rhombohedral CdNiC2O6 in R-3, +2% biaxial strain in the (0001) plane by r²SCAN+rVV10 => largest spin moment on one atom 1.719 μB, energy relative to the unstrained cell 6.065 meV/atom, mean in-plane stress, positive in tension 4.837 GPa
rhombohedral MgLa2FeO6 in R-3 by HSE06 => largest spin moment on one atom 1.868 μB
rhombohedral Na2MnSnCl6 in R3, on the lattice of Na2MnSnBr6 by HSE06 => largest spin moment on one atom 4.607 μB
cubic Ni2GeO4 (nickel orthogermanate) in Fd-3m, at 4 GPa by r2SCAN => largest spin moment on one atom 1.673 μB [experiment: Ni2GeO4 (cubic, Fd-3m) at ambient pressure: ordered moment = 2.2 μB (for Ni, 4.2 K)]